First-principles data

At the HSE06@PBE level, a neutral O vacancy (4-fold site) in SnSiO4 in Cmmm (24-atom simulation cell) shows a calculated widest band gap in the vicinity of the Fermi level of 3.438 eV and a calculated electronic gap between occupied and empty levels of 3.438 eV.
At the r2SCAN meta-GGA level, K2ClI in P4/mmm shows a calculated E_gap of 4.90 eV.